Calculated properties

compound	space group	theory	result
Al2B5N4P3	Imm2, no. 44	r2SCAN meta-GGA	lattice constant a 2.827 Å; lattice constant b 3.007 Å; lattice constant c 31.62 Å; density 3.176 g/cm³; mean distance to the nearest neighbour 1.744 Å
ordered PbTe0.5S0.5	P4/mmm, no. 123	PET-OMAD-S (machine-learned potential)	volume 30.0 Å³/atom